DFT results

With r2SCAN linear response, Monte Carlo, we obtain for CoNi₆Al (space group P4/mmm) (transition: Curie) a Curie temperature by linear response of 872 K.

Calculations on Mn₃Co₈Si₅ (space group Pm3̄m) (transition: Curie) with r2SCAN linear response, Monte Carlo yield a Curie temperature by linear response of 1148 K.

Calculations on VMnFe₄Si₂ (space group R3̄m) (transition: Curie) with r2SCAN linear response, Monte Carlo yield a Curie temperature by linear response of 426 K.

With r2SCAN linear response, Monte Carlo, we obtain for D03 triiron silicide (transition: Curie) a Curie temperature by linear response of 1089 K. In experiments on it, the Curie temperature is 790 K (D03).